DFT results

initially bare bixbyite-type Y2O3(111) after O → 2 Br exchange at 4.6 O sites per nm², reaction O(surface) + 2 HBr(g) → 2 Br(surface) + H2O(g), 1.94 nm² cell
functional: (RPA+rSE)@PBEsol//r2SCAN+rVV10
remark: not checked against measurements; a rebuilt layer, which a real surface needn't reach; rSE may overbind here
cumulative average reaction energy up to this coverage, starting from zero: -2.43 eV

initially unpassivated silicon (111), 2×2 adatom model with rest atoms, after adsorbing 7.8 bromine atoms per nm², reaction 1/2 Br2(g) → Br(surface), 1.53 nm² cell
functional: rev-vdW-DF2//r2SCAN+rVV10
remark: r2SCAN+rVV10 missed its lab check on metals; a rebuilt layer, which a real surface needn't reach
cumulative average reaction energy up to this coverage, starting from zero: -2.13 eV
coverage-averaged reaction energy, 5.2 nm⁻² → this coverage: -2.00 eV

initially unpassivated aluminum (100) surface with bromine adsorbed to an areal density of 0.8 atoms/nm², reaction HBr(g) → Br(surface) + 1/2 H2(g), 1.27 nm² cell
functional: RPBE//r2SCAN+rVV10
remark: r2SCAN+rVV10 missed its lab check
cumulative average reaction energy up to this coverage, starting from zero: -0.94 eV

fluorinated anatase TiO2(101), with 5.2 terminal F and 5.2 bridging F per nm², after replacing 2.6 O per nm² by 2 F each, reaction O(surface) + 2 HF(g) → 2 F(surface) + H2O(g), 1.16 nm² cell
functional: RPBE//r2SCAN+rVV10
remark: not checked against measurements; a rebuilt layer, which a real surface needn't reach
cumulative average reaction energy up to this coverage, starting from zero: -0.72 eV
coverage-averaged reaction energy, 1.7 nm⁻² → this coverage: -0.74 eV